Calculated properties

compound; symmetry; system; method; remark; result
MgPb2SSe2; #156; neutral V_Mg, 24-atom cell; DFT-r2SCAN; -; "mean radial shift ⟨Δr⟩ of the defect's first neighbours (negative if inward) 0.181 angstrom; maximum host-atom displacement Δr_max 0.281 angstrom"
Sc3Ir2Zn; #123; neutral Ir_Sc (14-fold site), 24-atom cell; DFT-r2SCAN; -; "mean radial shift ⟨Δr⟩ of the defect's first neighbours (negative if inward) -0.025 angstrom; maximum host-atom displacement Δr_max 0.100 angstrom"
In7P4Sb3; P1; neutral Sb-on-P antisite (site 4 of 4), 28-atom cell; DFT-r2SCAN; -; "mean radial shift ⟨Δr⟩ of the defect's first neighbours (negative if inward) 0.188 angstrom; maximum host-atom displacement Δr_max 0.206 angstrom"
Ba4Ga3Ge; #25; neutral Ge_Ga (site 2 of 3), 32-atom cell; DFT-r2SCAN; -; "mean radial shift ⟨Δr⟩ of the defect's first neighbours (negative if inward) -0.013 angstrom; maximum host-atom displacement Δr_max 0.045 angstrom"
Zr6AlTe2; #157; neutral Zr_Te, 27-atom cell; DFT-r2SCAN; -; "mean radial shift ⟨Δr⟩ of the defect's first neighbours (negative if inward) 0.000 angstrom; maximum host-atom displacement Δr_max 0.174 angstrom"
IrZnGa; #189; neutral V_Zn, 27-atom cell; DFT-r2SCAN; -; "mean radial shift ⟨Δr⟩ of the defect's first neighbours (negative if inward) -0.037 angstrom; maximum host-atom displacement Δr_max 0.130 angstrom"
GaAl4P2As3; #119; neutral V_As (site 2 of 2), 50-atom cell; DFT-HSE06; -; "mean radial shift ⟨Δr⟩ of the defect's first neighbours (negative if inward) -0.285 angstrom; maximum host-atom displacement Δr_max 0.351 angstrom"
Zr2GaSb3; #115; neutral Zr_Sb (9-fold site), 24-atom cell; DFT-r2SCAN; -; "mean radial shift ⟨Δr⟩ of the defect's first neighbours (negative if inward) 0.015 angstrom; maximum host-atom displacement Δr_max 0.176 angstrom"
Au2Ag5Al; #55; neutral Ag_Al, 32-atom cell; DFT-r2SCAN; -; "mean radial shift ⟨Δr⟩ of the defect's first neighbours (negative if inward) 0.030 angstrom; maximum host-atom displacement Δr_max 0.146 angstrom"
La2Zn4GaAl3; #115; neutral V_La, 30-atom cell; DFT-r2SCAN; -; "mean radial shift ⟨Δr⟩ of the defect's first neighbours (negative if inward) -0.005 angstrom; maximum host-atom displacement Δr_max 0.107 angstrom"
MgCd2Zn4O7; Cm; neutral Cd vacancy (site 2 of 2), 42-atom cell; DFT-r2SCAN; -; "mean radial shift ⟨Δr⟩ of the defect's first neighbours (negative if inward) 0.096 angstrom; maximum host-atom displacement Δr_max 0.220 angstrom"
Sc2Ni12P7; P-6; neutral P vacancy (3-fold site), 42-atom cell; DFT-r2SCAN; -; "mean radial shift ⟨Δr⟩ of the defect's first neighbours (negative if inward) -0.100 angstrom; maximum host-atom displacement Δr_max 0.142 angstrom"
Sn4GeS4Se; #8; neutral V_Sn (site 1 of 4), 30-atom cell; DFT-PBEsol; -; "mean radial shift ⟨Δr⟩ of the defect's first neighbours (negative if inward) 0.096 angstrom; maximum host-atom displacement Δr_max 0.202 angstrom"
WV2IrO8; #44; neutral Vac_O (site 2 of 4), 36-atom cell; DFT-r2SCAN; -; "mean radial shift ⟨Δr⟩ of the defect's first neighbours (negative if inward) -0.086 angstrom; maximum host-atom displacement Δr_max 0.393 angstrom"
Ti2PdSi2; P4/mbm; neutral Si vacancy, 30-atom cell; DFT-r2SCAN; -; "mean radial shift ⟨Δr⟩ of the defect's first neighbours (negative if inward) -0.035 angstrom; maximum host-atom displacement Δr_max 0.134 angstrom"
InAl7As8; Pmm2; neutral As vacancy (site 2 of 6), 32-atom cell; DFT-r2SCAN; -; "mean radial shift ⟨Δr⟩ of the defect's first neighbours (negative if inward) -0.122 angstrom; maximum host-atom displacement Δr_max 0.133 angstrom"
HfNbO4; #113; neutral V_O (next to 2 Hf and 1 Nb), 24-atom cell; DFT-r2SCAN; -; "mean radial shift ⟨Δr⟩ of the defect's first neighbours (negative if inward) -0.131 angstrom; maximum host-atom displacement Δr_max 0.308 angstrom"
Pt5SnP; #123; neutral V_Pt (12-fold site), 28-atom cell; DFT-r2SCAN; -; "mean radial shift ⟨Δr⟩ of the defect's first neighbours (negative if inward) -0.064 angstrom; maximum host-atom displacement Δr_max 0.081 angstrom"
InAlAs2; Amm2; neutral Al-on-As antisite (next to 1 Al, 1 As and 2 In), 48-atom cell; DFT-r2SCAN; -; "mean radial shift ⟨Δr⟩ of the defect's first neighbours (negative if inward) -0.011 angstrom; maximum host-atom displacement Δr_max 0.539 angstrom"
Ba8Pd3Cu; #166; neutral V_Ba (next to 3 Pd), 24-atom cell; DFT-r2SCAN; -; "mean radial shift ⟨Δr⟩ of the defect's first neighbours (negative if inward) 0.055 angstrom; maximum host-atom displacement Δr_max 0.103 angstrom"
Sc6IrO12; #148; neutral V_O (3-fold site), 38-atom cell; DFT-HSE06; -; "mean radial shift ⟨Δr⟩ of the defect's first neighbours (negative if inward) 0.152 angstrom; maximum host-atom displacement Δr_max 0.506 angstrom"
θ-Al2Cu; I4/mcm; neutral Al-on-Cu antisite, 24-atom cell; DFT-r2SCAN; -; "mean radial shift ⟨Δr⟩ of the defect's first neighbours (negative if inward) 0.063 angstrom; maximum host-atom displacement Δr_max 0.091 angstrom"
Ga4PAs3; P3m1; neutral Ga vacancy (site 4 of 8), 48-atom cell; DFT-r2SCAN; -; "mean radial shift ⟨Δr⟩ of the defect's first neighbours (negative if inward) -0.067 angstrom; maximum host-atom displacement Δr_max 0.133 angstrom"
PtSSe; P-3m1; neutral Pt vacancy, 24-atom cell; r2SCAN+D3(BJ); -; "mean radial shift ⟨Δr⟩ of the defect's first neighbours (negative if inward) -0.032 angstrom; maximum host-atom displacement Δr_max 0.664 angstrom"
Ta4NbVN6; P-6; neutral N vacancy, 36-atom cell; DFT-r2SCAN; -; "mean radial shift ⟨Δr⟩ of the defect's first neighbours (negative if inward) -0.003 angstrom; maximum host-atom displacement Δr_max 0.087 angstrom"
Ga2Al3N5; R3m; neutral N vacancy (site 1 of 5), 40-atom cell; DFT-r2SCAN; -; "mean radial shift ⟨Δr⟩ of the defect's first neighbours (negative if inward) -0.064 angstrom; maximum host-atom displacement Δr_max 0.075 angstrom"
Cd2OS; #8; neutral V_O (site 1 of 2), 32-atom cell; DFT-HSE06; -; "mean radial shift ⟨Δr⟩ of the defect's first neighbours (negative if inward) -0.155 angstrom; maximum host-atom displacement Δr_max 0.409 angstrom"
In2GaP3; #146; neutral P_Ga (site 2 of 2), 24-atom cell; DFT-r2SCAN; -; "mean radial shift ⟨Δr⟩ of the defect's first neighbours (negative if inward) 0.052 angstrom; maximum host-atom displacement Δr_max 0.059 angstrom"
Mg4Zn3; #148; neutral V_Zn, 28-atom cell; DFT-r2SCAN; doubtful: the result may have an error that comes from the set-up or the analysis; mean radial shift ⟨Δr⟩ of the defect's first neighbours (negative if inward) -0.027 angstrom
Nb2Cr3Co; #166; neutral Cr_Co, 24-atom cell; DFT-PBEsol; -; "mean radial shift ⟨Δr⟩ of the defect's first neighbours (negative if inward) 0.008 angstrom; maximum host-atom displacement Δr_max 0.014 angstrom"
UIr2Si2; #139; neutral V_U, 30-atom cell; DFT-PBEsol; -; "mean radial shift ⟨Δr⟩ of the defect's first neighbours (negative if inward) -0.001 angstrom; maximum host-atom displacement Δr_max 0.078 angstrom"
Sc4Zn3Si; #166; neutral Sc_Zn (next to 8 Sc, 3 Si and 3 Zn), 32-atom cell; DFT-r2SCAN; -; "mean radial shift ⟨Δr⟩ of the defect's first neighbours (negative if inward) -0.004 angstrom; maximum host-atom displacement Δr_max 0.197 angstrom"